DFT results

1. Hf2Zr2FeCoNi2 (space group Amm2), 1 + 1 superlattice: HISS density of states within about 0.4 eV of the Fermi level 0.564 states/eV per atom
2. A15 V3Sn (space group Pm-3n): GGA-PBEsol density of states within about 0.4 eV of the Fermi level 1.378 states/eV per atom
3. Ir4CoPtNi2 (space group P-4m2), 1 + 1 superlattice: GGA-PBEsol density of states within about 0.4 eV of the Fermi level 1.232 states/eV per atom, shear modulus (Hill average) 165.8 GPa, Young's modulus (Hill average) 425.2 GPa, Poisson's ratio (Hill average) 0.282, longitudinal speed of sound in a polycrystal 5.442 km/s, transverse speed of sound in a polycrystal 2.997 km/s
4. PdNi3 (space group P63/mmc): GGA-PBEsol density of states within about 0.4 eV of the Fermi level 1.640 states/eV per atom, spin polarisation near the Fermi level -67.22 %, largest spin moment on one atom 0.685 μB
5. tetragonal La₂CoNiCu₂Si₄ (space group P4mm, #99), 1 + 1 superlattice: OFR2 density of states within about 0.4 eV of the Fermi level 0.537 states/eV per atom
6. CdNiSn2N4 (space group I-4), 1 + 1 superlattice: r²SCAN density of states within about 0.4 eV of the Fermi level 0.272 states/eV per atom, spin polarisation near the Fermi level -95.16 %, largest spin moment on one atom 1.504 μB
7. tetragonal intermetallic Hf₄ZnSn (space group P4/mmm, #123), 1 + 1 superlattice: WC density of states within about 0.4 eV of the Fermi level 0.663 states/eV per atom
8. tetragonal intermetallic NiPtZn₆ (space group P4/nmm, #129), 2 + 2 superlattice: optB88-vdW density of states within about 0.4 eV of the Fermi level 0.266 states/eV per atom